1. antimony(III) oxyfluoride in P21/m: diffusion Monte Carlo on cohesion (with LDA's fixed nodes, against r²SCAN+rVV10) correction by diffusion Monte Carlo to the cohesive energy -0.16 eV per atom
2. lithium orthothiosilicate in Pnma: diffusion Monte Carlo on cohesion (with LDA's fixed nodes, against r²SCAN) correction by diffusion Monte Carlo to the cohesive energy 0.05 eV per atom
3. Ba6 H26 Mg7 in Immm: diffusion Monte Carlo on cohesion (with LDA's fixed nodes, against r²SCAN) correction by diffusion Monte Carlo to the cohesive energy -0.01 eV per atom
4. alpha-TeO2 in P41212: diffusion Monte Carlo on cohesion (with LDA's fixed nodes, against r²SCAN+rVV10) correction by diffusion Monte Carlo to the cohesive energy -0.31 eV per atom
5. scheelite-type sodium periodate: diffusion Monte Carlo on cohesion (with LDA's fixed nodes, against r²SCAN) correction by diffusion Monte Carlo to the cohesive energy -0.10 eV per atom
6. ZrSe3 in P21/m: diffusion Monte Carlo on cohesion (with LDA's fixed nodes, against r²SCAN+rVV10) correction by diffusion Monte Carlo to the cohesive energy -0.07 eV per atom
7. cyanuric chloride in C2/c: diffusion Monte Carlo on cohesion (with LDA's fixed nodes, against r²SCAN+rVV10) correction by diffusion Monte Carlo to the cohesive energy -0.20 eV per atom
8. Al3 Br3 I12 La2 in R32: diffusion Monte Carlo on cohesion (with LDA's fixed nodes, against r²SCAN) correction by diffusion Monte Carlo to the cohesive energy 0.11 eV per atom